DFT results

rutile SnO2 (space group P42/mnm), Ga on Sn's site next to In on Sn's site, charge -1, spin 1/2, about Cs symmetry, nucleus: Sn with 6 O at 2.05 to 2.09 Å, 3.61 Å from the atom with the most spin by PBEsol on HSE06 geometries (remark: the isotropic part lacks core polarization) => isotropic ¹¹⁹Sn hyperfine coupling a 38.9 MHz, axial ¹¹⁹Sn hyperfine coupling b (A∥ = a + 2b) -0.29 MHz